Calculated properties

compound  space group  system  theory  energy of formation [eV]
MgZnO2  Amm2  neutral O vacancy (site 1 of 6), 24-atom cell, from the pure elements  DFT (PBE)  4.84